Calculations on NiFe (P-6m2) (+3% shear strain between [1-100] and [0001]) with DFT-PBEsol yield an avg. NN distance rNN of 2.455 angstrom, a distance from iron to the closest atom in its first coordination shell of 2.455 angstrom and a first-shell Fe bond distance (max.) of 2.525 angstrom.

Calculations on TlGaSeTe (P42/mcm) with MACE-MPA-0 (machine-learned potential) yield a maximum phonon frequency at Γ (simulation cell) of 231.5 cm^-1 and a total-energy difference E − E(ordered Fmmm) of 4.773 meV/atom.

With WC, we obtain for GaBP2 (P-4m2) (remark: doubtful: the gap is so narrow that the bands may be inverted) an effective mass of electrons of 0.25 m_0.

Calculations on MgGa2H8 (P-3m1) with r²SCAN+rVV10 (remark: doubtful: it includes the strain energy of another functional's geometry) yield a heat of formation of -0.01 eV/atom.